Simulation summary

r2SCAN+rVV10 predicts that Ir(111) bonded to PtCoO2(11−20) has an interface separation energy of 2.73 J/m², an adhesion work (no more than twice the surface energy of the metal) of 2.73 J/m², a Young contact angle θY of 93 deg and a metal–substrate distance of 2.13 angstrom.